Relaxed structures from a DFT study of these cases:
- a layer of atomic F on the Co/Si-terminated CoSi2(110) surface; 9.9 F atoms/nm²
- subsurface interstitial F under the Co/Si-terminated CoSi2(110) surface
- inward diffusion of F at the Co/Si-terminated CoSi2(110) surface
- outward diffusion of F at the Co/Si-terminated CoSi2(110) surface
- the transition state for diffusion of F into the Co/Si-terminated CoSi2(110) surface

They can include metastable forms, forms that only their symmetry keeps from distorting, and reference structures, such as a clean host or a free molecule. Many lattices were held, and may come from another functional. Learned potentials proposed many of the starting structures, and made any amorphous part.

A slab (24 Co, 8 F and 48 Si atoms), relaxed in rev-vdW-DF2 with the first 24 atoms held:
80
Lattice="9.2596 0 0 -3.0865 8.73 0 0 0 23" pbc="T T F"
Si 0.772 1.091 5.5
Co 3.086 1.091 5.5
Si 5.401 1.091 5.5
Co 0 3.274 5.5
Si 2.315 3.274 5.5
Si 6.945 3.274 5.5
Si -0.772 5.456 5.5
Si 3.858 5.456 5.5
Co 6.173 5.456 5.5
Si 0.772 7.639 5.5
Co 3.086 7.639 5.5
Si 5.402 7.639 5.5
Co 0 0 7.39
Si 2.315 0 7.39
Si 6.945 0 7.39
Si -0.772 2.183 7.39
Si 3.858 2.183 7.39
Co 6.173 2.183 7.39
Si 0.772 4.365 7.39
Co 3.087 4.365 7.39
Si 5.401 4.365 7.39
Si -2.315 6.548 7.39
Co 0 6.548 7.39
Si 2.315 6.548 7.39
Si 0.785 1.11 9.252
Co 3.096 1.089 9.327
Si 5.4 1.085 9.26
Co 0 3.279 9.305
Si 2.306 3.272 9.281
Si 6.95 3.289 9.267
Si -0.781 5.448 9.269
Si 3.845 5.437 9.301
Co 6.155 5.46 9.313
Si 0.772 7.636 9.276
Co 3.084 7.625 9.256
Si 5.4 7.639 9.261
Co 0.035 0.038 11.13
Si 6.975 0.038 11.066
Co 6.16 2.22 11.142
Si 2.319 6.514 11.119
Si 2.316 0.009 11.226
Si -0.763 2.229 11.217
Si 0.752 4.349 11.227
Co 3.063 4.311 11.217
Si 5.394 4.387 11.221
Co -0.02 6.532 11.157
Si 6.936 6.521 11.207
Si 3.798 2.146 11.26
Si 5.334 1.014 12.865
Si 0.865 7.644 12.913
Si 5.38 7.575 12.871
Co 3.141 7.674 12.913
Si 3.835 5.503 13.02
Si 0.647 1.087 13.12
Si 6.935 3.234 13.088
Si -0.797 5.507 13.118
Si 2.322 3.22 13.173
Co 6.155 5.419 13.246
Co 0.01 3.344 13.252
Co 2.986 0.976 13.376
Co 6.155 1.695 14.725
Co -0.008 6.893 14.73
Co 5.613 8.644 14.738
Co 3.192 4.466 14.82
Si 8.373 2.133 14.918
Si 5.472 4.019 14.928
Si 0.848 4.701 14.926
Si 2.312 6.647 14.851
Si -2.317 6.635 14.973
Si 1.768 0.046 15.084
Si 3.944 2.176 15.06
Si 2.975 8.619 16.103
F 6.129 3.979 16.424
F -0.65 2.37 16.506
F 0.6 4.528 16.527
F 4.549 8.084 16.47
F 1.734 0.477 16.648
F 3.435 2.331 16.608
F 6.702 6.369 16.559
F 2.35 8.666 17.589

A slab (24 Co, 8 F and 48 Si atoms), relaxed in rev-vdW-DF2 with the first 24 atoms held:
80
Lattice="9.2596 0 0 -3.0865 8.73 0 0 0 23" pbc="T T F"
Si 0.772 1.091 5.5
Co 3.086 1.091 5.5
Si 5.401 1.091 5.5
Co 0 3.274 5.5
Si 2.315 3.274 5.5
Si 6.945 3.274 5.5
Si -0.772 5.456 5.5
Si 3.858 5.456 5.5
Co 6.173 5.456 5.5
Si 0.772 7.639 5.5
Co 3.086 7.639 5.5
Si 5.402 7.639 5.5
Co 0 0 7.39
Si 2.315 0 7.39
Si 6.945 0 7.39
Si -0.772 2.183 7.39
Si 3.858 2.183 7.39
Co 6.173 2.183 7.39
Si 0.772 4.365 7.39
Co 3.087 4.365 7.39
Si 5.401 4.365 7.39
Si -2.315 6.548 7.39
Co 0 6.548 7.39
Si 2.315 6.548 7.39
Si 0.776 1.098 9.272
Co 3.086 1.091 9.298
Si 5.396 1.084 9.272
Co 0 3.274 9.298
Si 2.312 3.27 9.272
Si 6.948 3.278 9.272
Si -0.777 5.449 9.272
Si 3.863 5.463 9.272
Co 6.173 5.456 9.298
Si 0.775 7.643 9.272
Co 3.087 7.639 9.298
Si 5.398 7.635 9.272
Co 0.001 0.002 11.151
Si 2.315 0.01 11.188
Si -0.762 2.186 11.188
Si 3.858 2.172 11.188
Co 6.171 2.181 11.15
Si 0.761 4.361 11.188
Co 3.087 4.367 11.151
Si 5.401 4.375 11.187
Co -0.002 6.545 11.15
Si 6.944 6.537 11.187
Si 2.324 6.551 11.187
Si 3.848 8.726 11.188
Si 2.289 3.238 12.987
Si 6.97 3.309 12.986
Si 5.376 7.603 12.987
Si 0.797 7.674 12.985
Si 0.774 1.095 13.057
Si 5.398 1.087 13.055
Si -0.775 5.452 13.055
Si 3.861 5.46 13.056
Co 3.086 1.091 13.163
Co 0 3.274 13.164
Co 6.173 5.456 13.162
Co 3.086 7.638 13.163
Co 6.236 2.272 14.745
Co 3.023 4.276 14.746
Co 0.063 6.637 14.745
Co 6.109 8.64 14.747
Si 6.971 0.097 14.917
Si 8.46 2.084 14.917
Si 3.941 2.24 14.917
Si 5.319 4.307 14.916
Si 0.798 4.463 14.918
Si 2.287 6.451 14.917
Si -2.232 6.604 14.917
Si -0.854 8.671 14.918
F 6.412 0.147 16.459
F 1.999 0.451 16.459
F 4.166 1.734 16.461
F -0.245 2.035 16.46
F 0.248 4.505 16.463
F 5.084 4.816 16.458
F -2 6.093 16.459
F 2.843 6.403 16.46

A slab (24 Co, 8 F and 48 Si atoms), relaxed in rev-vdW-DF2 with the first 24 atoms held:
80
Lattice="9.2596 0 0 -3.0865 8.73 0 0 0 23" pbc="T T F"
Si 0.772 1.091 5.5
Co 3.086 1.091 5.5
Si 5.401 1.091 5.5
Co 0 3.274 5.5
Si 2.315 3.274 5.5
Si 6.945 3.274 5.5
Si -0.772 5.456 5.5
Si 3.858 5.456 5.5
Co 6.173 5.456 5.5
Si 0.772 7.639 5.5
Co 3.086 7.639 5.5
Si 5.402 7.639 5.5
Co 0 0 7.39
Si 2.315 0 7.39
Si 6.945 0 7.39
Si -0.772 2.183 7.39
Si 3.858 2.183 7.39
Co 6.173 2.183 7.39
Si 0.772 4.365 7.39
Co 3.087 4.365 7.39
Si 5.401 4.365 7.39
Si -2.315 6.548 7.39
Co 0 6.548 7.39
Si 2.315 6.548 7.39
Si 0.777 1.099 9.274
Co 3.087 1.092 9.275
Si 5.403 1.096 9.282
Co 0.003 3.273 9.3
Si 2.318 3.277 9.282
Si 6.954 3.281 9.263
Si -0.777 5.448 9.264
Si 3.862 5.467 9.263
Co 6.173 5.456 9.331
Si 0.777 7.647 9.274
Co 3.085 7.642 9.3
Si 5.395 7.63 9.264
Co 0.003 6.532 11.137
Si -0.779 8.72 11.148
Co 6.157 8.727 11.137
Si 6.922 0.016 11.181
Si -0.764 2.192 11.197
Si 3.854 2.177 11.156
Co 6.176 2.222 11.153
Si 0.794 4.349 11.181
Co 3.123 4.381 11.153
Si 6.939 6.54 11.226
Si 2.321 6.557 11.197
Si 5.429 4.404 11.258
Si 0.768 1.071 13.05
Si 5.378 1.105 13.02
Si 2.335 3.256 13.02
Si -0.762 5.423 12.984
Si 0.754 7.629 13.05
Si 5.367 7.637 12.984
Co 3.065 1.06 13.067
Si 6.924 3.293 13.073
Si 3.883 5.444 13.073
Co 0.002 3.27 13.152
Co 3.082 7.64 13.152
Co 6.214 5.514 13.335
Si 8.421 2.045 14.837
Si 3.896 2.236 14.821
Si 2.207 6.438 14.837
Co -0.064 6.455 14.78
Si -0.854 8.613 14.833
Co 6.108 8.639 14.78
Si 6.839 0.095 14.945
Co 6.139 2.153 14.857
Si 0.897 4.296 14.945
Co 3.07 4.322 14.856
Si 5.396 4.357 15.072
Si -2.258 6.629 15.152
F -0.071 4.866 16.224
F 4.612 8.102 16.223
F 2.637 0.454 16.337
F 6.413 3.705 16.277
F 4.442 5.099 16.277
F -0.309 2.255 16.388
F 2.229 7.008 16.388
F 6.798 6.341 16.743

A slab (24 Co, 8 F and 48 Si atoms), relaxed in rev-vdW-DF2 with the first 24 atoms held:
80
Lattice="9.2596 0 0 -3.0865 8.73 0 0 0 23" pbc="T T F"
Si 0.772 1.091 5.5
Co 3.086 1.091 5.5
Si 5.401 1.091 5.5
Co 0 3.274 5.5
Si 2.315 3.274 5.5
Si 6.945 3.274 5.5
Si -0.772 5.456 5.5
Si 3.858 5.456 5.5
Co 6.173 5.456 5.5
Si 0.772 7.639 5.5
Co 3.086 7.639 5.5
Si 5.402 7.639 5.5
Co 0 0 7.39
Si 2.315 0 7.39
Si 6.945 0 7.39
Si -0.772 2.183 7.39
Si 3.858 2.183 7.39
Co 6.173 2.183 7.39
Si 0.772 4.365 7.39
Co 3.087 4.365 7.39
Si 5.401 4.365 7.39
Si -2.315 6.548 7.39
Co 0 6.548 7.39
Si 2.315 6.548 7.39
Si 0.783 1.097 9.264
Co 3.096 1.108 9.293
Si 5.402 1.088 9.274
Co 0.007 3.268 9.303
Si 2.322 3.286 9.293
Si 6.951 3.276 9.277
Si -0.781 5.443 9.255
Co 6.165 5.449 9.281
Si 3.849 5.45 9.296
Co 3.088 7.641 9.315
Si 5.396 7.632 9.274
Si 0.782 7.655 9.251
Co 0.007 0.005 11.145
Co 0.02 6.538 11.099
Si -0.769 8.717 11.148
Si -0.76 2.2 11.207
Si 3.835 2.183 11.201
Co 6.174 2.177 11.159
Si 0.767 4.352 11.193
Co 3.07 4.379 11.21
Si 5.386 4.358 11.166
Si 6.943 6.542 11.152
Si 2.347 6.58 11.24
Si 3.875 8.714 11.21
Si 0.799 1.124 12.99
Si 5.38 1.052 12.972
Si -0.785 5.49 12.985
Si 0.78 7.657 12.981
Co 3.062 1.051 13.091
Si 2.322 3.282 13.1
Si 6.955 3.271 13.052
Si 3.838 5.447 13.122
Co 6.139 5.435 13.082
Si 5.476 7.687 13.092
Co -0.001 3.305 13.196
Co 3.177 7.669 13.26
Si -2.191 6.613 14.72
Co 6.145 2.046 14.753
Si 3.902 2.225 14.832
Co -0.016 6.694 14.848
Co 0.31 0.053 14.869
Si 8.455 2.124 14.946
Si 5.388 4.225 14.862
Si 0.701 4.6 14.874
Si 2.187 6.6 14.94
Si 7.273 0.025 15.024
Co 3.1 4.316 14.971
F 1.357 3.9 16.264
F 5.881 4.747 16.35
F 3.044 6.04 16.29
F -0.898 2.725 16.475
F 1.484 0.207 16.621
F 4.01 8.367 16.605
Si -0.281 7.866 16.732
F 3.938 0.219 17.161
F -0.621 7.083 18.093

A slab (24 Co, 8 F and 48 Si atoms), relaxed in rev-vdW-DF2 with the first 24 atoms held:
80
Lattice="9.2596 0 0 -3.0865 8.73 0 0 0 23" pbc="T T F"
Si 0.772 1.091 5.5
Co 3.086 1.091 5.5
Si 5.401 1.091 5.5
Co 0 3.274 5.5
Si 2.315 3.274 5.5
Si 6.945 3.274 5.5
Si -0.772 5.456 5.5
Si 3.858 5.456 5.5
Co 6.173 5.456 5.5
Si 0.772 7.639 5.5
Co 3.086 7.639 5.5
Si 5.402 7.639 5.5
Co 0 0 7.39
Si 2.315 0 7.39
Si 6.945 0 7.39
Si -0.772 2.183 7.39
Si 3.858 2.183 7.39
Co 6.173 2.183 7.39
Si 0.772 4.365 7.39
Co 3.087 4.365 7.39
Si 5.401 4.365 7.39
Si -2.315 6.548 7.39
Co 0 6.548 7.39
Si 2.315 6.548 7.39
Si 5.39 1.076 9.25
Si 0.778 1.102 9.268
Co 3.083 1.088 9.321
Co 0.006 3.28 9.285
Si 2.317 3.279 9.29
Si 6.958 3.289 9.254
Si 3.856 5.448 9.291
Si -0.771 5.459 9.285
Co 6.168 5.457 9.317
Si 0.774 7.64 9.278
Co 3.081 7.624 9.274
Si 5.396 7.631 9.264
Si 6.962 0.019 11.108
Co 6.15 2.199 11.102
Co -3.068 8.727 11.14
Si 2.314 0.02 11.228
Si -0.761 2.21 11.17
Si 3.801 2.168 11.238
Si 0.78 4.377 11.171
Co 3.094 4.354 11.203
Si 5.407 4.383 11.225
Si 6.937 6.509 11.229
Co -0.005 6.562 11.173
Si 2.34 6.554 11.181
Si 5.336 1.047 12.892
Si 6.947 3.206 13.012
Si 5.392 7.568 12.951
Si 0.837 7.66 12.979
Co 3.151 7.707 13.032
Si 0.68 1.09 13.069
Co 0.046 3.355 13.124
Si -0.786 5.491 13.087
Si 3.844 5.488 13.061
Si 2.356 3.293 13.168
Co 2.999 1.047 13.31
Co 6.161 5.37 13.277
Co 8.738 0.013 14.791
Co 6.249 1.692 14.756
Si 8.42 2.185 14.757
Co -0.033 6.774 14.763
Co 3.182 4.485 14.892
Si 0.88 4.602 14.881
Si 2.255 6.639 14.918
Si -2.35 6.683 14.946
Si 1.844 0.056 15.043
Si 4.055 2.192 14.978
Si 5.798 4.032 15.132
Si 2.979 8.624 16.115
F 7.056 3.979 16.217
F 4.718 4.772 16.233
F 0.61 4.055 16.406
F 3.425 2.384 16.486
F 6.673 6.481 16.547
F 4.542 8.084 16.492
F 1.917 0.404 16.629
F 2.336 8.689 17.596

A slab (24 Co, 8 F and 48 Si atoms), relaxed in rev-vdW-DF2 with the first 24 atoms held:
80
Lattice="9.2596 0 0 -3.0865 8.73 0 0 0 23" pbc="T T F"
Si 0.772 1.091 5.5
Co 3.086 1.091 5.5
Si 5.401 1.091 5.5
Co 0 3.274 5.5
Si 2.315 3.274 5.5
Si 6.945 3.274 5.5
Si -0.772 5.456 5.5
Si 3.858 5.456 5.5
Co 6.173 5.456 5.5
Si 0.772 7.639 5.5
Co 3.086 7.639 5.5
Si 5.402 7.639 5.5
Co 0 0 7.39
Si 2.315 0 7.39
Si 6.945 0 7.39
Si -0.772 2.183 7.39
Si 3.858 2.183 7.39
Co 6.173 2.183 7.39
Si 0.772 4.365 7.39
Co 3.087 4.365 7.39
Si 5.401 4.365 7.39
Si -2.315 6.548 7.39
Co 0 6.548 7.39
Si 2.315 6.548 7.39
Si 0.777 1.097 9.274
Co 3.085 1.088 9.316
Si 5.391 1.075 9.251
Co 0.009 3.28 9.281
Si 2.324 3.278 9.295
Si 6.955 3.286 9.256
Si 3.854 5.445 9.292
Si -0.777 5.453 9.277
Co 6.168 5.462 9.302
Si 0.773 7.641 9.274
Co 3.079 7.622 9.292
Si 5.392 7.633 9.264
Si 6.944 0.011 11.147
Co 6.154 2.191 11.099
Co 6.169 8.724 11.145
Si 2.3 0.015 11.21
Si 3.827 2.147 11.242
Si -0.768 2.187 11.152
Co 3.105 4.348 11.209
Si 0.788 4.369 11.166
Si 5.409 4.377 11.193
Si 2.34 6.544 11.198
Si 6.936 6.528 11.206
Co 0.001 6.551 11.158
Si 5.397 1.071 12.982
Si 6.961 3.239 12.986
Si 5.377 7.603 12.988
Si 0.799 7.676 12.967
Si 0.697 1.04 13.093
Co 0.036 3.294 13.083
Si 2.336 3.278 13.12
Si 3.855 5.444 13.098
Si -0.778 5.457 13.052
Co 3.115 7.676 13.089
Co 6.178 5.425 13.196
Co 2.997 1.054 13.265
Si 8.368 2.116 14.723
Co 0.031 6.689 14.749
Co 6.193 2.036 14.848
Si 2.273 6.498 14.827
Si 3.989 2.127 14.94
Si 5.473 4.129 14.873
Si 0.784 4.507 14.864
Si -2.278 6.603 14.949
Co 5.858 8.674 14.869
Co 3.072 4.408 14.969
Si -1.106 8.707 15.032
F 3.132 2.687 16.289
F 4.808 4.831 16.258
F 0.286 3.996 16.354
F 7.058 6.004 16.479
F 2.156 0.364 16.612
F 4.68 8.508 16.617
Si 6.445 0.85 16.722
F 2.217 8.493 17.122
F 6.768 1.614 18.098

A slab (24 Co, 8 F and 48 Si atoms), relaxed in rev-vdW-DF2 with the first 24 atoms held:
80
Lattice="9.2596 0 0 -3.0865 8.73 0 0 0 23" pbc="T T F"
Si 0.772 1.091 5.5
Co 3.086 1.091 5.5
Si 5.401 1.091 5.5
Co 0 3.274 5.5
Si 2.315 3.274 5.5
Si 6.945 3.274 5.5
Si -0.772 5.456 5.5
Si 3.858 5.456 5.5
Co 6.173 5.456 5.5
Si 0.772 7.639 5.5
Co 3.086 7.639 5.5
Si 5.402 7.639 5.5
Co 0 0 7.39
Si 2.315 0 7.39
Si 6.945 0 7.39
Si -0.772 2.183 7.39
Si 3.858 2.183 7.39
Co 6.173 2.183 7.39
Si 0.772 4.365 7.39
Co 3.087 4.365 7.39
Si 5.401 4.365 7.39
Si -2.315 6.548 7.39
Co 0 6.548 7.39
Si 2.315 6.548 7.39
Si 6.971 3.308 9.236
Si 0.787 1.101 9.268
Si 5.45 1.097 9.287
Co 0.014 3.292 9.294
Si 2.296 3.283 9.26
Si 3.841 5.433 9.312
Si -0.785 5.465 9.278
Co 6.151 5.462 9.317
Si 0.759 7.638 9.268
Co 3.067 7.615 9.266
Si 5.402 7.649 9.271
Co 3.112 1.083 9.357
Si 3.965 2.312 10.988
Co 6.341 2.239 11.144
Si 2.275 6.503 11.12
Si 3.874 8.728 11.064
Co 0.008 0.046 11.165
Si -0.672 2.265 11.216
Co 3.054 4.296 11.23
Si 0.742 4.397 11.213
Si 5.41 4.403 11.232
Co -0.05 6.577 11.164
Si 6.903 6.571 11.203
Si 2.276 0.059 11.281
F 4.312 1.665 12.684
Co 3.056 7.592 12.933
Si 5.313 7.614 12.942
Si 0.78 7.693 12.982
Si 0.508 1.148 13.148
Si 6.883 3.364 13.12
Si 3.773 5.462 13.058
Si -0.863 5.626 13.132
Si 6.131 0.988 13.23
Si 2.179 3.28 13.2
Co -0.069 3.483 13.218
Co 6.087 5.489 13.233
Co 2.698 0.958 13.669
Co 8.403 0.13 14.785
Co -0.212 7.03 14.801
Si 8.333 2.317 14.875
Si 5.288 4.192 14.937
Co 3.012 4.529 14.889
Si 2.144 6.767 14.928
Si 0.659 4.826 14.984
Si 6.755 6.707 14.993
Co 6.114 1.964 15.094
Si 1.458 0.155 15.299
Si 3.788 2.217 15.275
Si 5.845 0.005 16.244
F 6.039 3.995 16.421
F 0.263 4.313 16.501
F 6.24 6.45 16.521
F 4.326 8.218 16.61
F 3.286 2.489 16.809
F 1.508 0.524 16.878
F 5.163 -0.001 17.71

A slab (24 Co, 8 F and 48 Si atoms), relaxed in rev-vdW-DF2 with the first 24 atoms held:
80
Lattice="9.2596 0 0 -3.0865 8.73 0 0 0 23" pbc="T T F"
Si 0.772 1.091 5.5
Co 3.086 1.091 5.5
Si 5.401 1.091 5.5
Co 0 3.274 5.5
Si 2.315 3.274 5.5
Si 6.945 3.274 5.5
Si -0.772 5.456 5.5
Si 3.858 5.456 5.5
Co 6.173 5.456 5.5
Si 0.772 7.639 5.5
Co 3.086 7.639 5.5
Si 5.402 7.639 5.5
Co 0 0 7.39
Si 2.315 0 7.39
Si 6.945 0 7.39
Si -0.772 2.183 7.39
Si 3.858 2.183 7.39
Co 6.173 2.183 7.39
Si 0.772 4.365 7.39
Co 3.087 4.365 7.39
Si 5.401 4.365 7.39
Si -2.315 6.548 7.39
Co 0 6.548 7.39
Si 2.315 6.548 7.39
Si 0.77 1.095 9.273
Co 3.078 1.076 9.327
Si 5.394 1.083 9.251
Co -0.003 3.278 9.283
Si 2.303 3.268 9.268
Si 6.949 3.285 9.266
Si -0.765 5.465 9.292
Si 3.863 5.459 9.273
Co 6.177 5.465 9.319
Si 0.767 7.631 9.284
Co 3.083 7.633 9.273
Si 5.403 7.641 9.27
Si 6.974 0.02 11.112
Co 6.163 2.189 11.118
Co 3.07 4.359 11.149
Si -0.761 2.195 11.172
Si 3.821 2.158 11.203
Si 0.751 4.371 11.173
Si 5.423 4.379 11.212
Co -0.013 6.565 11.209
Si 2.316 6.573 11.157
Co -3.05 8.719 11.159
Si 2.329 0.028 11.271
Si 6.94 6.495 11.251
Si 5.338 1.056 12.92
Si 3.855 5.606 12.916
Si 2.227 3.201 13.011
Si 0.858 7.645 13.001
Si 5.43 7.577 12.968
Co 3.166 7.739 13.047
Si 0.684 1.041 13.116
Si 6.964 3.169 13.084
Co 0.004 3.322 13.132
Si -0.775 5.479 13.14
Co 6.18 5.378 13.347
F 4.503 3.229 13.411
Co 2.992 0.997 13.474
Co 3.352 4.329 14.636
Co 6.377 1.466 14.806
Si 8.46 2.136 14.812
Co 0.094 6.731 14.814
Co 5.683 8.681 14.83
Si 0.977 4.512 14.869
Si 2.418 6.435 14.918
Si -2.261 6.615 15.014
Si 1.844 0.011 15.139
Si 5.715 3.83 15.203
Si 4.19 1.906 15.37
Si 3.123 8.397 16.143
F 0.68 3.967 16.391
F 4.695 7.889 16.518
F 6.518 3.909 16.619
F 6.803 6.352 16.608
F 1.798 0.403 16.716
F 3.828 1.863 16.95
F 2.485 8.376 17.626

A slab (24 Co, 8 F and 48 Si atoms), relaxed in rev-vdW-DF2 with the first 24 atoms held:
80
Lattice="9.2596 0 0 -3.0865 8.73 0 0 0 23" pbc="T T F"
Si 0.772 1.091 5.5
Co 3.086 1.091 5.5
Si 5.401 1.091 5.5
Co 0 3.274 5.5
Si 2.315 3.274 5.5
Si 6.945 3.274 5.5
Si -0.772 5.456 5.5
Si 3.858 5.456 5.5
Co 6.173 5.456 5.5
Si 0.772 7.639 5.5
Co 3.086 7.639 5.5
Si 5.402 7.639 5.5
Co 0 0 7.39
Si 2.315 0 7.39
Si 6.945 0 7.39
Si -0.772 2.183 7.39
Si 3.858 2.183 7.39
Co 6.173 2.183 7.39
Si 0.772 4.365 7.39
Co 3.087 4.365 7.39
Si 5.401 4.365 7.39
Si -2.315 6.548 7.39
Co 0 6.548 7.39
Si 2.315 6.548 7.39
Si 5.391 1.088 9.245
Si 3.901 5.417 9.246
Si 0.748 1.084 9.3
Co 3.069 1.068 9.316
Si 2.314 3.232 9.256
Co 0.004 3.296 9.299
Si 6.953 3.292 9.265
Si -0.745 5.489 9.348
Co 6.209 5.481 9.334
Co 3.101 7.633 9.305
Si 5.415 7.647 9.267
Si 0.714 7.655 9.251
Si 2.181 6.467 10.871
Co 6.195 2.178 11.102
Co 3.084 4.211 11.095
Si 2.283 0.016 11.226
Si 6.935 0.023 11.2
Si 3.837 2.108 11.227
Si -0.752 2.184 11.181
Si 0.759 4.32 11.196
Si 5.441 4.342 11.216
Co 6.145 8.698 11.208
Si 6.927 6.518 11.251
Co 0.035 6.6 11.363
F 3.357 5.928 12.188
Si 1.394 7.795 12.86
Si 5.459 1.206 12.976
Si -0.856 5.33 13.039
Co 0.021 3.248 13.129
Si 2.358 3.207 13.102
Si 6.923 3.265 13.07
Si 5.483 7.713 13.131
Si 0.778 1.069 13.156
Co 3.099 0.917 13.281
Co 6.16 5.446 13.298
Si 4.071 5.911 13.896
Co 3.433 8.168 14.076
Co 0.065 6.915 14.268
Si 8.349 2.121 14.824
Co 6.148 2.011 14.873
Co 2.933 4.405 14.943
Si 0.667 4.688 14.861
Co 9.124 0.013 14.987
Si 3.91 2.218 14.97
Si -2.101 6.642 14.985
Si 5.419 4.131 15.106
Si 2.127 6.599 15.082
Si 2.118 0.015 15.158
Si 6.525 0.286 16.205
F 2.939 2.758 16.277
F 0.031 4.279 16.323
F -2.062 6.171 16.541
F 2.556 0.244 16.713
F 5.293 4.594 16.668
F 4.949 8.588 16.835
F 2.537 8.552 17.466

A slab (24 Co, 8 F and 48 Si atoms), relaxed in rev-vdW-DF2 with the first 24 atoms held:
80
Lattice="9.2596 0 0 -3.0865 8.73 0 0 0 23" pbc="T T F"
Si 0.772 1.091 5.5
Co 3.086 1.091 5.5
Si 5.401 1.091 5.5
Co 0 3.274 5.5
Si 2.315 3.274 5.5
Si 6.945 3.274 5.5
Si -0.772 5.456 5.5
Si 3.858 5.456 5.5
Co 6.173 5.456 5.5
Si 0.772 7.639 5.5
Co 3.086 7.639 5.5
Si 5.402 7.639 5.5
Co 0 0 7.39
Si 2.315 0 7.39
Si 6.945 0 7.39
Si -0.772 2.183 7.39
Si 3.858 2.183 7.39
Co 6.173 2.183 7.39
Si 0.772 4.365 7.39
Co 3.087 4.365 7.39
Si 5.401 4.365 7.39
Si -2.315 6.548 7.39
Co 0 6.548 7.39
Si 2.315 6.548 7.39
Si 6.969 3.305 9.24
Si 0.788 1.102 9.266
Si 5.451 1.099 9.29
Co 0.013 3.294 9.294
Si 2.296 3.283 9.26
Si 3.841 5.433 9.31
Si -0.786 5.466 9.277
Co 6.151 5.46 9.317
Si 0.76 7.641 9.264
Co 3.067 7.616 9.264
Si 5.403 7.648 9.27
Co 3.114 1.086 9.358
Si 3.963 2.309 10.997
Si 2.275 6.502 11.117
Si 3.873 8.726 11.062
Co 0.009 0.049 11.161
Co 6.345 2.236 11.154
Si -0.67 2.268 11.215
Co 3.054 4.297 11.226
Si 0.743 4.401 11.211
Si 5.411 4.401 11.231
Co -0.049 6.582 11.161
Si 6.904 6.573 11.2
Si 2.275 0.063 11.28
F 4.314 1.669 12.675
Co 3.056 7.587 12.931
Si 5.315 7.616 12.935
Si 0.782 7.7 12.978
Si 0.506 1.157 13.143
Si 6.882 3.369 13.124
Si 3.773 5.461 13.055
Si -0.862 5.635 13.13
Si 2.179 3.284 13.194
Co -0.067 3.494 13.219
Co 6.087 5.493 13.231
Si 6.184 0.976 13.257
Co 2.699 0.967 13.661
Co 8.389 0.141 14.771
Co -0.215 7.044 14.797
Si 8.336 2.329 14.879
Si 5.282 4.201 14.934
Co 3.007 4.531 14.886
Si 2.143 6.775 14.924
Si 0.654 4.841 14.986
Si 6.755 6.712 14.99
Co 6.113 1.976 15.102
Si 1.45 0.164 15.287
Si 3.79 2.219 15.271
Si 5.836 0.016 16.245
F 6.029 4.001 16.419
F 0.26 4.33 16.504
F 6.236 6.458 16.517
F 4.317 8.23 16.608
F 3.29 2.486 16.807
F 1.494 0.538 16.866
F 5.149 0 17.708

A slab (24 Co, 8 F and 48 Si atoms), relaxed in rev-vdW-DF2 with the first 24 atoms held:
80
Lattice="9.2596 0 0 -3.0865 8.73 0 0 0 23" pbc="T T F"
Si 0.772 1.091 5.5
Co 3.086 1.091 5.5
Si 5.401 1.091 5.5
Co 0 3.274 5.5
Si 2.315 3.274 5.5
Si 6.945 3.274 5.5
Si -0.772 5.456 5.5
Si 3.858 5.456 5.5
Co 6.173 5.456 5.5
Si 0.772 7.639 5.5
Co 3.086 7.639 5.5
Si 5.402 7.639 5.5
Co 0 0 7.39
Si 2.315 0 7.39
Si 6.945 0 7.39
Si -0.772 2.183 7.39
Si 3.858 2.183 7.39
Co 6.173 2.183 7.39
Si 0.772 4.365 7.39
Co 3.087 4.365 7.39
Si 5.401 4.365 7.39
Si -2.315 6.548 7.39
Co 0 6.548 7.39
Si 2.315 6.548 7.39
Si 5.363 1.093 9.238
Co 3.072 7.628 9.173
Si 0.766 1.08 9.304
Co 3.073 1.096 9.341
Co 0.017 3.284 9.309
Si 2.338 3.295 9.329
Si 6.953 3.282 9.277
Si 3.889 5.441 9.282
Si -0.757 5.479 9.329
Co 6.188 5.462 9.338
Si 5.421 7.619 9.265
Si 0.748 7.663 9.277
Si 7.084 0.194 10.867
Si 2.2 6.36 10.929
Co 6.163 2.164 11.145
Si -0.729 2.233 11.217
Si 3.825 2.176 11.249
Si 0.758 4.327 11.231
Si 5.435 4.376 11.246
Co 6.156 8.714 11.223
Si 2.304 0.028 11.266
Co 3.125 4.391 11.271
Si -2.304 6.522 11.266
Co 0.04 6.586 11.258
F 3.22 7.583 11.808
Si 5.37 1.135 13.034
Si 6.966 3.222 13.082
Si 2.325 3.265 13.122
Si -0.752 5.462 13.143
Si 0.833 7.687 13.144
Si 0.727 1.057 13.155
Co 0.029 3.289 13.161
Si 5.451 7.593 13.167
Co 3.035 1.095 13.275
Si 3.897 5.397 13.273
Co 6.211 5.399 13.251
Co 3.351 8.062 14.104
Si 8.392 2.095 14.847
Co 6.206 1.953 14.895
Co 0.098 6.626 14.869
Si 4.014 2.106 15.037
Si 5.463 4.101 14.985
Co 3.039 4.263 14.994
Si 0.771 4.433 14.989
Si 2.344 6.38 15.031
Si -2.216 6.6 14.985
Co 6.02 8.686 14.975
Si -0.981 8.708 15.056
Si 6.524 0.194 16.198
F 3.085 2.667 16.361
F 0.246 3.929 16.476
F 5.157 4.745 16.479
F -1.914 6.026 16.503
F 2.632 0.145 16.611
F 4.946 8.533 16.844
F 2.527 8.478 17.457
